DFT results

Q: What does r2SCAN+rVV10 give for monoclinic potassium lanthanum uranium sulfide (K2LaUS4) [P2/m]?
A: The number of electrons in occupied 5f states per U atom is 3.1, the normalized first moment of the occupied U 5f projected density of states about the VBM is -0.48 eV, the number of electrons in occupied 3p states per S atom is 4.8 and the normalized first moment of the occupied S 3p projected density of states about the VBM is -3.73 eV.

Task: estimate the r2SCAN+rVV10 result for C12H7BrN2O2S [P-1].
Answer: number of electrons in occupied 2p states per C atom 2.6, normalized first moment of the occupied C 2p projected density of states about the VBM -5.08 eV, number of electrons in occupied 1s states per H atom 0.7, normalized first moment of the occupied H 1s projected density of states about the VBM -5.69 eV, number of electrons in occupied 2p states per O atom 4.6 and normalized first moment of the occupied O 2p projected density of states about the VBM -3.51 eV

Task: estimate the r2SCAN+rVV10 result for monoclinic strontium actinium protactinium phosphide (Sr2AcPaP4) [P2/m].
Answer: number of electrons in occupied 3p states per P atom 4.1 and normalized first moment of the occupied P 3p projected density of states about the VBM -1.55 eV

Q: What does r²SCAN give for tetragonal Hf-Zr-Pd-Zn compound HfZrPd4Zn2 [P4/mmm]?
A: The number of electrons in occupied 3d states per Zn atom is 10 and the EF-referenced center of mass of the occupied Zn 3d partial DOS is -7.30 eV.

Task: estimate the r²SCAN result for cubic Ca-Y-Cu-Ag compound CaYCuAg [F-43m].
Answer: number of electrons in occupied 4d states per Y atom 2.4, EF-referenced center of mass of the occupied Y 4d partial DOS -1.62 eV, number of electrons in occupied 3d states per Cu atom 9.8, EF-referenced center of mass of the occupied Cu 3d partial DOS -2.84 eV, number of electrons in occupied 4d states per Ag atom 9.8 and EF-referenced center of mass of the occupied Ag 4d partial DOS -5.25 eV

Task: estimate the r2SCAN+rVV10 result for monoclinic Ba6BiSb2At3 [C2/m].
Answer: number of electrons in occupied 5p states per Ba atom 6.0, normalized first moment of the occupied Ba 5p projected density of states about the VBM -13.40 eV, number of electrons in occupied 6s states per Bi atom 1.8, normalized first moment of the occupied Bi 6s projected density of states about the VBM -8.96 eV, number of electrons in occupied 6p states per Bi atom 5.0 and normalized first moment of the occupied Bi 6p projected density of states about the VBM -0.43 eV

Task: estimate the r²SCAN result for triclinic calcium magnesium diphosphate [P-1].
Answer: number of electrons in occupied 3p states per P atom 1.1, normalized first moment of the occupied P 3p projected density of states about the VBM -5.26 eV, number of electrons in occupied 2p states per O atom 5.1 and normalized first moment of the occupied O 2p projected density of states about the VBM -2.86 eV

Q: What does r²SCAN give for hexagonal plutonium iridium silicide (PuIr6Si4) [P-6m2]?
A: The number of electrons in occupied 6d states per Pu atom is 2.7, the EF-referenced center of mass of the occupied Pu 6d partial DOS is -4.12 eV, the number of electrons in occupied 5f states per Pu atom is 5.3, the EF-referenced center of mass of the occupied Pu 5f partial DOS is -1.33 eV, the number of electrons in occupied 5d states per Ir atom is 8.0 and the EF-referenced center of mass of the occupied Ir 5d partial DOS is -3.64 eV.